- gas-phase dissociative ionization e⁻ + RhCp(N2) → RhCp⁺ + N2 + 2 e⁻: PBE0-D3(BJ)//ωB97X-D3(BJ) (remark: not checked against measurements; a ground state's spin is unsure) thermochemical reaction threshold ΔE(0 K) 7.46 eV